Compound	Space group	Case	Functional	Remark	Result
monoclinic In₃AsS₃ (010) surface	Cm	10.1 Å thick film	DFT-LDA	doubtful: it includes the strain energy of another functional's geometry	surface energy σ 0.50 J/m²
tetragonal PdZn₃	I4/mmm	-	DFT-LDA	doubtful: it includes the strain energy of another functional's geometry	formation enthalpy -0.36 eV/atom